[LAK on r2SCAN geometries] Sn-substituted AlN (P63mc, Al-site dopant fraction 6.25%, dopant concentration 3.0×10²¹ cm⁻³), periodic dopants in charge state q = 0, undoped lattice parameters from r2SCAN, w/o SOC (remark: not checked against measurements): calculated mean energy of the majority-spin Sn s level in the gap above the valence band edge = 3.88 eV, calculated bottom of the majority-spin tin s level in the gap above the valence band edge = 3.28 eV, calculated upper band edge of the in-gap Sn s level (majority spin) above the VB edge = 4.15 eV, occupation of the in-gap Sn s level in the majority-spin channel = 100 %, percentage of the majority-spin Sn s in-gap level residing on the Sn atom = 32 %